DFT results

HSE06-D3(BJ) on r2SCAN+rVV10 geometries gives an isolated Br atom on free-standing pristine single-layer 1H-WS2 (remark: r2SCAN+rVV10 missed the one such barrier measured; bonds of the sheet break open; new bonds form within the sheet; the atom probably desorbs more easily than it passes; partly strain, at r2SCAN+rVV10's lattice constant) an activation energy for crossing the sheet from the site where it lands of 9.40 eV.
r2SCAN with a full core hole predicts that an O atom (neighbours Zn at 1.88 Å (which has 4 O), In at 2.07 Å (5 O), In at 2.09 Å (6 O)) in amorphous In-Ga-Zn-O (In:Ga:Zn = 2:3:1) (pristine, quenched model 4, 1 eV broadening, energies calibrated against the measured ZnO peak) (remark: not checked against measurements; a learned potential made the glass) has a σ_peak (O K-edge absorption, 1st of 4 peaks) of 0.99 Mb, an absolute height of the 2nd of 4 peaks in the oxygen K-edge absorption spectrum of 0.60 Mb, an O K-edge XANES peak cross-section (peak 3 of 4) of 0.61 Mb and a σ_peak (O K-edge, peak 4 of 4) of 0.48 Mb.